First-principles data

InZnBa3 in Cmcm / r²SCAN+rVV10 / interband ε2 (3 eV): 4.4 / interband ε2 (5 eV): 3.4
NaBi3O10P2 in P1 / r2SCAN / field gradient Vzz (Na): -1.56 ×10²¹ V/m² / field gradient's asymmetry (Na): 0.85 / quadrupole coupling size (Na): 3.91 MHz / highest NQR line (Na): 2.18 MHz
ThCuNaTe3 in Cmcm / r²SCAN+rVV10 / electron mass (along a): 0.48 m_e / electron mass (along b): 1.1 m_e / electron mass (along c): 1.9 m_e
ZnPtNb in P6_3/mmc / r2SCAN / interband ε2 (3 eV): 15 / interband ε2 (5 eV): 12
AuCu6Pt3 in P2_1/m / r2SCAN / plasma frequency: 5.16 eV / rms Fermi velocity: 6.36 ×10⁵ m/s / resistivity times mean free path: 12.6 ×10⁻¹⁶ Ω m² / lowest plasma frequency: 4.81 eV / highest plasma frequency: 5.42 eV / resistivity times mean free path along best axis: 11.4 ×10⁻¹⁶ Ω m²
CsAgO in I4/mmm / r²SCAN+rVV10 / electron effective mass: 0.42 m_e
AgRhIO6 in P-31c / r2SCAN / magnetic moment: 0.1 μB/atom
GaHf3CN in P-3m1 / r2SCAN / field gradient Vzz (N): -0.58 ×10²¹ V/m² / field gradient's asymmetry (N): 0.00 / quadrupole coupling size (N): 0.288 MHz / highest NQR line (N): 0.216 MHz